Simulation summary

## MgIrAgIn (F-43m), neutral Ag-on-Ir antisite, 32-atom cell
r²SCAN results
density of states within about 0.4 eV of the Fermi level: 0.360 states/eV per atom

## SrCaNiZn (R3m), neutral Zn-site vacancy, simulation box of 28 atoms
PBEsol+DMFT results
largest lasting moment of a d shell in the paramagnet: 0.026 μB
largest instantaneous moment of a d shell: 0.836 μB

## NaLaTiO₄ (P4/nmm), (100) slab, film 9.4 angstroms in thickness
HSE06 results
surface energy: 0.9 J/m²

## RbNbO₃ (R3m)
HSE06 results
remark: doubtful
hole mass (harmonic mean over directions): 1.792 m_e

## Y₂PtTe (R3m), (112̄0) slab, film 10.3 angstroms in thickness
HSE06 results
work function: 3.3 eV

## NbRuRhPt (Pmmm), neutral Ru-site vacancy, 32-atom supercell, referenced to the pure elements
HSE06 results
remark: doubtful: it includes the strain energy of another functional's geometry
defect formation energy: 2.3 eV

## Ge₇SSe₅Te (Cm), neutral H in an interstitial position, simulation box of 42 atoms
PBEsol results
largest shift of a host atom: 0.385 Å

## CeC₃O₆H₃ (R3m)
HSE06 results
largest spin moment on one atom: 0.950 μB

## HgAl₂Po₄ (I4̄), Po-site Br, 1-in-20 replacement
r2SCAN+D4 results
remark: doubtful: it includes the strain energy of another functional's geometry
substitution energy: -0.6 eV

## Ta₂W₂O₁₁ (R3̄m), isolated sheet, layer number N = 1
r2SCAN+D3(BJ) results
calculated smallest direct gap: 3.484 eV

## Pb3Se2S (Cmcm)
r²SCAN results
mean distance from Se to its 6 nearest neighbours: 3.094 Å

## RbNaPb₂As₂ (P3m1), (112̄0) slab, film 6.4 angstroms in thickness
MS1 results
calculated smallest direct gap: 0.513 eV